| Formula | System | Method | Remark | Quadrupole coupling C_Q of ¹¹⁵In [MHz] | Field-gradient asymmetry η |
|---|---|---|---|---|---|
| amorphous form of InGaZnO4 | In atom (bonded to 5 O and 1 H; to 5 O without the defect; 2.24 Å from the defect) at an O vacancy holding one H (charge -1; as H on metal; the missing O was bonded to 2 Ga and 1 Zn; nearest metals In at 2.0 Å, In at 2.1 Å, In at 2.4 Å, Ga at 2.8 Å and Ga at 3.5 Å) | r²SCAN | such values missed their lab check, which had only other elements; a learned potential made the glass; it may ionize in a larger cell; metals trap two of the electrons, and in HSE06 such forms are almost never as stable as charge +1 | -169 | 0.51 |